{"compound": "(Bi, Ta) co-doped anatase TiO2 (1 Bi_Ti + 1 Ta_Ti in 16 f.u.)", "system": "lowest in energy of the arrangements tried, cell shape and volume relaxed, space group P1, parent anatase cell axes with a ≤ b", "method": "PBEsol on r2SCAN+rVV10 geometries", "remark": "not checked against measurements", "mean Born effective charge of Ti along a [e]": 6.31, "mean Born effective charge of Ti along b [e]": 6.36, "mean Born effective charge of Ti along c [e]": 5.47, "mean Born effective charge of Bi along a [e]": 4.87, "mean Born effective charge of Bi along b [e]": 5.01, "mean Born effective charge of Bi along c [e]": 4.95}